Calculated properties

* ZnFe3B2 (C2/m, No. 12): DFT-r2SCAN (remark: the magnetic order is undecided) maximum on-site magnetic moment 2.26 μB, μ_0M_s 0.00 T, absolute value of the spin polarization at EF 0.00 %, E(lowest non-FM order) − E(FM) -3 meV per magnetic atom